Calculated properties

uranium dibismuthide (UBi2) [P4/nmm] | r2SCAN+rVV10 | density: 11.96 g/cm³ | energy above competing phases: -34 meV/atom | cohesive energy: 3.97 eV/atom | states at Fermi level: 0.63 per eV per atom [observed: density 12.38 g/cm³ (tetragonal)]
BaAl2 [Fd-3m] | r²SCAN | density: 4.13 g/cm³ | energy above competing phases: 60 meV/atom | cohesive energy: 3.31 eV/atom | states at Fermi level: 0.52 per eV per atom
Li5CdGeBi [R3m] | GGA-PBE | density: 4.93 g/cm³ | energy above competing phases: 18 meV/atom | cohesive energy: 2.28 eV/atom | states at Fermi level: 0.04 per eV per atom
Ba5IrGeBi [Fmmm] | r²SCAN | density: 6.34 g/cm³ | cohesive energy: 3.60 eV/atom
antiperovskite Sc3InC | GGA-PBE | density: 4.60 g/cm³ | energy above competing phases: -202 meV/atom | cohesive energy: 5.19 eV/atom | states at Fermi level: 0.09 per eV per atom
ScCrV2O6 [P1] | r2SCAN+U | density: 4.69 g/cm³ | energy above competing phases: 34 meV/atom
K4PbO3 [P-1] | GGA-PBEsol | density: 3.79 g/cm³
NaInTe2 [R-3m] | GGA-PBE | density: 5.23 g/cm³ | cohesive energy: 2.59 eV/atom | states at Fermi level: 0.07 per eV per atom
Ca4MnO5 [Pmmn] | r2SCAN+U | density: 3.72 g/cm³ | energy above competing phases: 14 meV/atom
Ru2NbSn [I4/mmm] | r²SCAN | density: 10.71 g/cm³ | energy above competing phases: 21 meV/atom | cohesive energy: 5.89 eV/atom | states at Fermi level: 0.42 per eV per atom
Ag(BF4)F [P4/n] | GGA-PBE | density: 3.66 g/cm³ | energy above competing phases: -22 meV/atom | cohesive energy: 4.20 eV/atom
K2NaNbO2(O2)2 [P21] | r²SCAN | density: 3.10 g/cm³ | energy above competing phases: 110 meV/atom | cohesive energy: 4.47 eV/atom
caesium auride oxide (Cs3AuO) [P63/mmc] | r2SCAN+rVV10 | density: 5.71 g/cm³ | energy above competing phases: -27 meV/atom | cohesive energy: 2.67 eV/atom
Fe2CoB [I-4] | r²SCAN | density: 7.79 g/cm³ | energy above competing phases: 109 meV/atom | cohesive energy: 5.20 eV/atom | states at Fermi level: 0.52 per eV per atom
CsMn(CN)3 [Fm-3m] | r²SCAN | density: 3.30 g/cm³ | energy above competing phases: 93 meV/atom | cohesive energy: 5.38 eV/atom
AgI2 [P-6m2] | GGA-PBE | density: 5.42 g/cm³ | energy above competing phases: 53 meV/atom | cohesive energy: 1.85 eV/atom
CdSbAsO6 [P312] | r2SCAN+rVV10 | density: 6.32 g/cm³ | energy above competing phases: 20 meV/atom | cohesive energy: 4.22 eV/atom
cubic vanadium mononitride | r²SCAN | density: 6.05 g/cm³ | energy above competing phases: 132 meV/atom | cohesive energy: 5.95 eV/atom | states at Fermi level: 0.80 per eV per atom [observed: density 6.04 g/cm³ (cubic), cohesive energy 6.25 eV per atom (rock-salt)]
sodium lutetium sulfide (NaLuS2) [C2/m] | r²SCAN | density: 5.14 g/cm³ | energy above competing phases: 32 meV/atom | cohesive energy: 4.90 eV/atom
BeV2O6 [I4122], no spin | r2SCAN+U | density: 1.27 g/cm³
LuBiSe3 [Pnma] | r2SCAN+rVV10 | density: 8.04 g/cm³ | cohesive energy: 4.22 eV/atom
magnesium metasilicate majorite | r²SCAN | density: 3.52 g/cm³ | energy above competing phases: 78 meV/atom | cohesive energy: 5.97 eV/atom [observed: density 3.513 g/cm³ (garnet (majorite), 298 K)]
Ge3As2Te3 [R3m] | r2SCAN+D4 | density: 5.86 g/cm³ | states at Fermi level: 0.07 per eV per atom
Au2In3Sb [Cmmm] | r²SCAN | density: 9.76 g/cm³ | energy above competing phases: 60 meV/atom | cohesive energy: 2.96 eV/atom | states at Fermi level: 0.29 per eV per atom
BaSiO2S [P212121] | r2SCAN+rVV10 | density: 3.79 g/cm³ | energy above competing phases: 35 meV/atom | cohesive energy: 5.94 eV/atom
Cs2HfTe3 [Cmcm] | GGA-PBE | density: 5.24 g/cm³ | energy above competing phases: 17 meV/atom | cohesive energy: 3.43 eV/atom | states at Fermi level: 0.09 per eV per atom
Rb2LiInF6 [Fm-3m] | r²SCAN | density: 4.59 g/cm³ | energy above competing phases: -24 meV/atom | cohesive energy: 4.10 eV/atom
YbPtP [P-6m2] | r²SCAN | density: 11.56 g/cm³ | energy above competing phases: 11 meV/atom | cohesive energy: 5.06 eV/atom | states at Fermi level: 1.04 per eV per atom
CdMnOF2 [I212121] | r2SCAN+U | density: 5.54 g/cm³ | energy above competing phases: 51 meV/atom
MgVO3 [Pnma] | r²SCAN | density: 4.34 g/cm³ | cohesive energy: 5.72 eV/atom | states at Fermi level: 0.191 per eV per atom
CsCrBr3 [P21/c] | r2SCAN+rVV10 | density: 4.37 g/cm³ | energy above competing phases: 33 meV/atom | cohesive energy: 3.23 eV/atom
potassium hexafluorobromate(V) (KBrF6) [R-3m] | r2SCAN+rVV10 | density: 3.34 g/cm³ | energy above competing phases: 6 meV/atom | cohesive energy: 2.57 eV/atom